Calculated properties

We ran rev-vdW-DF2 on a two-dimensional (2D) nanosheet of skippenite (Bi2Se2Te) (1 layer) and found that its enthalpy of formation is -0.24 eV atom⁻¹.